First-principles data

When TaMn [R-3m] is calculated with r2SCAN, the total magnetic moment per atom is 0.1 μB per atom. We ran r2SCAN+U+rVV10 on Br6 Ti1 V1 [No. 84] and found that its total magnetic moment per atom is 0.0 μB per atom. When Cr1 Na1 O4 Rb1 [No. 9] is calculated with r2SCAN, the total magnetic moment per atom is 0.0 μB per atom. We ran r2SCAN on Ba1 K4 Na12 [No. 187] and found that its total magnetic moment per atom is 0.0 μB per atom. We ran r2SCAN on Mg4 Mo1 N2 O3 [No. 194] and found that its total magnetic moment per atom is 0.0 μB per atom. When Cl6 Co1 Cs2 Li1 [No. 58] is calculated with r2SCAN+rVV10, the total magnetic moment per atom is 0.0 μB per atom. We ran HSE06 on Ba3 Mo1 O6 [No. 148] and found that its total magnetic moment per atom is 0.0 μB per atom. When CsBaAlF6 [P3m1] is calculated with HSE06, the total magnetic moment per atom is 0.0 μB per atom. We ran r2SCAN on Ge3 Rh1 Th1 [No. 107] and found that its total magnetic moment per atom is 0.0 μB per atom. We ran r2SCAN on Ni3 Ta2 [No. 123] and found that its total magnetic moment per atom is 0.0 μB per atom. When Mn3 O6 Ti1 [No. 146] is calculated with r2SCAN+U, the total magnetic moment per atom is 0.3 μB per atom. Experiment gives Fe2B (CuAl2 type, I4/mcm) a saturation moment per atom of 1.27 μB. When iron hemiboride [No. 70] is calculated with PBE, the total magnetic moment per atom is 1.2 μB per atom.